[PBEsol] tetragonal MgPt4Pd4 (space group I4/mmm, No. 139): density of states within about 0.4 eV of the Fermi level = 1.040 states/eV per atom
[r2SCAN] monoclinic Ag2ZnSiO4 (space group Pc, No. 7), chromium incorporated on the silicon sublattice (Cr_Si), 1-in-4 replacement (remark: doubtful): substitution energy = 3.2 eV
[PBEsol+D3(BJ)] Cs2TeI4 (space group I4/mmm) (remark: doubtful: it includes the strain energy of another functional's geometry): energy of formation = -1.2 eV/atom
[HSE06] tetragonal VW3Cr4(110) surface (space group P4/mmm, No. 123), 8.4 Å thick layer: work function = 4.9 eV
[optB88-vdW] tetragonal MgLu2Ge2(100) surface (space group P4/mbm, No. 127), 14.1 Å thick layer (remark: doubtful: it includes the strain energy of another functional's geometry): surface energy = 1.5 J/m2
[LDA] tetragonal NaAlSe2(100) surface (space group I4/mcm, No. 140), 15.1 Å thick layer (remark: doubtful: it includes the strain energy of another functional's geometry): surface energy = 0.3 J/m2
[SG4] monoclinic SrCa5SSe3Te2 (space group Cm, No. 8): volume = 28 Å³/atom
[r2SCAN] LaRu2GeSi (space group I4mm), (100) surface, 4.2 Å film: work function = 4.1 eV